DFT results

dehydrated amorphous SiO2 with 1.4 free OH groups per nm² and strained, exposed Si atoms, reaction SiCl4 → SiCl3* + Cl* (opening one of the surface's Si-O bonds), 1.45 nm² slab cell, gas phase at 10 Pa | transition-state theory on HSE06-D3(BJ)//r2SCAN+rVV10 (remark: r2SCAN+rVV10 missed its lab check on sticking probabilities; one patch of a glass that a learned potential made; the slab has a lower form) | Ea(from adsorbed state, 250 °C) in the Arrhenius rate law: 0.73 eV | log10 of the rate constant from the adsorbed state in s⁻¹ at 250 °C: 4.8 | log10(k_rev/s⁻¹) at 250 °C: -1.8 | log10 of the forward rate per site in s⁻¹ at 250 °C, ignoring the reverse reaction: -1.1